First-principles data

At the HSE06 level, Zn substituting for Ga in La₅Ru₂Ga (space group Fmmm) (substitution level 1/4) (remark: doubtful: the cells may differ in a second way, such as a distortion that only some of them made, so their differences needn't come from the stated change) shows a DOS within ~0.4 eV of E_F of 0.711 states/eV per atom.
At the GAM level, P substituting for S (site 3 of 3) in Sc₈Se₃S₄ (space group C2/m) (substitution level 1/8) shows a DOS within ~0.4 eV of E_F of 0.529 states/eV per atom.